Calculated properties

According to r2SCANh, triclinic Mg7Be8InS16 (No. 1) has a formation energy per atom of -1.32 eV per atom.
At the r2SCAN+rVV10 level, tetragonal BaZnGeO (No. 129) shows a formation energy per atom of -1.33 eV per atom.